DFT results

| compound | case | method | remark | result |
|---|---|---|---|---|
| N on Si's site with added H near the interface of nitrided SiO2 on 4H-SiC(11-20) | 2.3 Å into the 4H-SiC from interface 1 | hybrid DFT (HSE06) | one site in one model; the passivant doesn't stay bonded at the defect; includes a wider rearrangement of the stack; its depth differs with its charge; this method missed its lab check | Et − Ev (+2/0), 4H-SiC 0.96 eV |
| near-interface carbon interstitial in Al2O3/4H-SiC(0001) | 0.5 Å from interface 2 on the amorphous Al2O3 side, C face (000-1) of 4H-SiC, q = +2: 1 C + 3 Si bonds, q = -4: 2 Al + 1 C + 1 Si bonds | hybrid DFT (HSE06) | one site in one model; the glass itself may hold the carrier; includes a wider rearrangement of the stack; involves a charge that breaks a bond of the interface's own; not converged with the cell's size; this method missed its lab check | Et − Ev (-2/-3), 4H-SiC 2.87 eV; -2/-3 transition level below the CBM of 4H-SiC 0.26 eV; (-2/-3) charge transition level above the a-Al2O3 VBM 5.28 eV; EC − Et (-2/-3, a-Al2O3) 0.16 eV |